kesterite AgCuZnSnSe4(1 1 0) surface by r2SCAN (remark: may be polar) → specific surface energy 0.43 J/m^2
Zn4BeS5 (I-4m2) by HSE06 → aa component of the lattice thermal conductivity tensor at room temperature (phonon Boltzmann equation, DFT-HSE06) 21.10 W/(m·K), bb component of the lattice thermal conductivity tensor at room temperature (BTE with HSE06 force constants) 21.10 W/(m·K), lattice part of the thermal conductivity parallel to c at room temperature (Boltzmann transport theory, HSE06 hybrid DFT) 15.47 W/(m·K), HSE06 BTE mean free path Λ50 at 50% thermal conductivity accumulation at room temperature 252.9 nm, average lattice thermal conductivity without isotope scattering at room temperature from the Boltzmann transport equation using HSE06 20.27 W/(m·K), four-phonon scattering fraction for heat-carrying phonons at room temperature (BTE, HSE06) 12.0 %